Within HISS, the (001) face of Pd2Al (space group #139) (14.8 Å thick film) is found to have a computed band gap of 0.0 eV.